DFT results

Q: What does optB88-vdW give for rhombohedral tungsten molybdenum telluride WMo₂Te₆ (space group R3m)?
A: The formation energy is -0.17 eV per atom.

Q: What does r2SCAN give for tetragonal Pt-Cu-Al compound Pt₃CuAl₈ (space group I4/mmm)?
A: The magnetic moment is 0.00 μB per atom.